Computed values

Compound  Space group  System  Theory  Remark  Result
Cu2 Hg1 Se4 Si1  Pmn2_1  missing Hg atom, in the growth environment that most promotes this defect  r2SCAN with HSE06 band edges  further charges may be stable  formation energy with Fermi level at valence band top (charge 0) 1.77 eV; formation energy with Fermi level at valence band top (charge -1) 1.81 eV; formation energy with Fermi level at valence band top (charge -2) 1.96 eV
Ba1 H3 Na1 Pd1  P6_3/mmc  (10-10)-oriented surface, terminated by half a plane of Na over 2 H  r2SCAN  -  surface energy 0.46 J/m2